Computed values

When the reaction Ta-O + H2O → Ta-OH + H-O of one molecule with one Ta-O bond in Ta2O5 glass (adsorbate-free starting structure, one typical 2.07 Å bond, first shell of the target Ta: 6 O, of the leaving O: 3 Ta at 106° and 106° to the bond) is calculated with r²SCAN+rVV10 (remark: a learned potential made the glass), the Bader charge on the attacked Ta atom is 2.95 e and the QTAIM charge of the leaving O atom is -1.24 e.